Simulation summary

CsHgSbSe3 in Cmc2_1
functional: r²SCAN+rVV10
volumetric mass density: 6.05 g cm⁻³
E_compound − E_competing phases: 22 meV atom⁻¹
E_coh: 2.70 eV/atom

Na4WMo3O14 in P1
functional: r²SCAN+rVV10
volumetric mass density: 4.84 g cm⁻³
E_compound − E_competing phases: 27 meV atom⁻¹
E_coh: 5.45 eV/atom